Calculated properties

With HSE06 on r2SCAN geometries, we obtain for an O atom (bonded to 3 In and 1 Zn at 2.00 to 2.43 Å) in amorphous In-Zn mixed oxide with a molar In-to-Zn ratio of 5:1 (quenched, defect-free, sample ID 4) (remark: such values missed their lab check; a learned potential made the glass) a ¹⁷O QCC (C_Q) of 5.91 MHz.
Calculations on gaseous Sn(NMe2) (name: (dimethylamido)tin) with binary-encounter-Bethe (BEB) theory on G0W0 levels//ωB97X-D3(BJ) (remark: not checked against measurements) yield a k_ion (Maxwellian electrons, k_BT = 2 eV) of 1.7e-15 m³/s, a k_ion (Maxwellian electrons, k_BT = 3 eV) of 7.6e-15 m³/s, a k_ion (Maxwellian electrons, k_BT = 5 eV) of 3.2e-14 m³/s and a k_ion (Maxwellian electrons, k_BT = 10 eV) of 1.2e-13 m³/s.
With HSE06-D3(BJ)//r2SCAN+rVV10, we obtain for the reaction H* + H* → H2(g) (recombinative desorption) at two neighbouring top atoms (Ga-H and Ga-H) on H-covered GaN(0001), with one Sc atom in the nearest like top site that isn't bonded to the site (0.75 ML H coverage, 1.05 nm² surface cell) (remark: r2SCAN+rVV10 missed its lab check on barriers; the saddle may be that of another motion) an activation energy from an intermediate of 3.25 eV and a ΔE‡_rev (referenced to an intermediate) of 0.11 eV.
Calculations on Br-covered GaAs(110) at a coverage of 4.4 Br atoms/nm², starting from the clean surface (lateral cell area of 1.35 nm²) with RPBE//r2SCAN+rVV10 (remark: a rebuilt layer, which a real surface needn't reach; r2SCAN+rVV10 missed its lab check on level shifts) yield a change in vacuum level on surface modification, aligned to the potential in the slab interior of 0.78 eV.
Calculations on interstitial F in amorphous In-Ga oxide (In:Ga = 1:2) (at a site where it rests at charge -1 as a fluoride ion, with F bonded to Ga at 1.98 Å, In at 2.17 Å, In at 2.29 Å, Fermi level at the conduction band minimum, against ½F2) with r2SCAN (remark: a learned potential made the glass; not checked against measurements; one site in one model; includes a lasting rearrangement of the glass) yield an energy required to form the defect in charge state -1 of -3.11 eV.
Calculations on a Ga atom (bonded to 4 O; 3.94 Å from the defect) at an O vacancy with one H 2.9 Å away (charge -1; as H on metal; the missing O was bonded to 2 In and 2 Ga; the metals nearest to the vacant site are Zn at 0.9 Å, In at 2.2 Å, In at 2.4 Å, Ga at 2.6 Å and Zn at 3.4 Å) in amorphous In-Ga-Zn-O (In:Ga:Zn = 2:3:1) with r2SCAN (remark: not checked against measurements; a learned potential made the glass; metals trap two of the electrons, and in HSE06 such forms are almost never as stable as charge +1; without the cell's charged background, about 0.2 eV higher per unit of positive charge; with the core hole its sign may differ) yield an initial-state Ga 1s core-level binding energy shift relative to the Ga average in the defect-free film of 0.39 eV and a Ga 1s BE shift (initial state only, same atom, defective minus pristine) of 0.34 eV.
Calculations on the Os_In defect in InP (indium phosphide) (lowest-energy structure taken separately for each charge) with r2SCAN yield a diagonal component of the isotropic elastic dipole tensor, P_11 = P_22 = P_33 (charge state +1, E_F at VBM, positive for lattice expansion) of -6.3 eV.
With r2SCAN, we obtain for the (Pt_Si + Se_Si) complex in Si (silicon) (μ_tot(q = +2) = 0 μB, μ_tot(q = +1) = 1 μB) (remark: such values missed their lab check) a 0 K emission peak width (FWHM) for capture of a CBM electron by the +2 charge state of 0.06 eV.
With LAK on r2SCAN geometries, we obtain for an In atom (bonded to 5 O; 3.95 Å from the defect) at interstitial H (charge -1; as a hydroxyl; nearest metals Ga at 2.3 Å, Ga at 2.4 Å, In at 2.6 Å, In at 2.8 Å and Ga at 3.0 Å) in amorphous In-Ga mixed oxide with a molar In-to-Ga ratio of 2:1 (remark: such values missed their lab check, which had only other elements; a learned potential made the glass; it may ionize in a larger cell; metals trap two of the electrons, and in HSE06 such forms are almost never as stable as charge +1; includes a lasting rearrangement of the glass; the sign means little, as η is near 1) a ¹¹⁵In quadrupolar coupling constant C_Q of -344 MHz.
With r2SCAN ΔSCF, we obtain for a Zn atom (neighbours O at 1.92, 2.04 and 2.07 Å; H at 1.65 Å; nearest metal Zn at 3.22 Å; 1.65 Å from the defect) at an O vacancy holding one H (charge -1; as H on metal; the missing O was bonded to 3 In and 1 Zn; nearest metals In at 2.1 Å, In at 2.1 Å, Zn at 2.2 Å, In at 2.6 Å and Zn at 3.7 Å) in amorphous In-Ga-Zn-O (In:Ga:Zn = 10:1:1) (remark: not checked against measurements; a learned potential made the glass; it may ionize in a larger cell; metals trap two of the electrons, and in HSE06 such forms are almost never as stable as charge +1; without the cell's charged background, about 0.2 eV higher per unit of positive charge) a ΔE_B(Zn 2p) with respect to the pristine-film Zn average of 0.11 eV.
Calculations on an O atom (of a hydroxyl; neighbours In at 2.28 Å (which has 6 O), In at 2.41 Å (6 O), In at 2.48 Å (6 O); H at 0.965 Å; 0.97 Å from the defect) at interstitial H (charge +1; as a hydroxyl; nearest metals In at 2.7 Å, Zn at 2.7 Å, Zn at 2.8 Å, In at 2.8 Å and In at 2.9 Å) in amorphous In-Ga-Zn-O (In:Ga:Zn = 4:1:1) with HSE06 on r2SCAN geometries (remark: such values missed their lab check; a learned potential made the glass) yield a ¹⁷O QCC (C_Q) of -6.75 MHz and an electric-field-gradient (EFG) asymmetry η of 0.51.
Calculations on atomic F_ads on the (111) face of Co (cobalt) (space group Fm-3m) (unreconstructed stepped (332) surface, 11.3 Å wide terraces, close-packed B steps with triangular microfacets, F adsorbed in hcp hollows at the terrace center every 7.3 Å parallel to the step, each bound to 3 terrace Co) with RPBE on rescaled PBEsol geometries yield a F site moment, m(F) of 0.1 μ_B.
Calculations on C on O's site with added H near the interface of amorphous Al2O3 on amorphous InGa3Zn2O8 (5.9 Å into the amorphous InGa3Zn2O8 from interface 1) with r2SCAN (remark: one site in one model; includes a wider rearrangement of the stack; an unsure charge correction; the passivant doesn't stay bonded at the defect; its depth differs with its charge; not checked against measurements) yield a H dissociation energy to interstitial H 5.5 Å into a-InGa3Zn2O8, E_F at the VBM of a-InGa3Zn2O8 of -0.38 eV, a binding energy (positive if bound) relative to interstitial H 5.5 Å into the amorphous InGa3Zn2O8, Fermi level at mid-gap of amorphous InGa3Zn2O8 of -0.38 eV and a binding energy (positive if bound) relative to interstitial H 5.5 Å into the amorphous InGa3Zn2O8, Fermi level at the CBM of amorphous InGa3Zn2O8 of -0.38 eV.
Calculations on adsorbed SiH3CH3 on Si-terminated CoSi2(111) carrying 5.4 pre-adsorbed Co per nm² (simulation cell of 1.12 nm² in the surface plane) with optB88-vdW//rev-vdW-DF2 (remark: the same calculation in rev-vdW-DF2 missed its lab check on clean surfaces; an adsorbed state may be short-lived; it may split as it lands) yield an adsorption energy ΔE_ads (exothermic negative) of -1.75 eV.
With HSE06, we obtain for the Ce_Al defect in Al7BN8 (space group Cm) (ordered alloy, Wyckoff position 4b coordinated by 4 N atoms at 1.90 Å on average, using elemental reservoirs) (remark: a hybrid suits this metal reservoir poorly; not checked against measurements) an E_form at the VBM (q = -2) of 10.83 eV.
Calculations on Ru on Si sites of the (131) twin boundary in the C54 polymorph of TiSi2 (2.74 at./nm² of solute, a < b < c) with r2SCAN + Landauer transport (remark: this method missed its lab check on pure metals' clean boundaries; the solute changed the boundary's structure; may not be converged) yield an added area-specific resistance vs. the undoped boundary of 0.080 fΩ m², a Sharvin-corrected specific resistance of 2.03 fΩ m², a mean electron reflectivity of 55.8 % and a specific Landauer conductance (per unit area) of 0.2757 ×10¹⁵ S/m².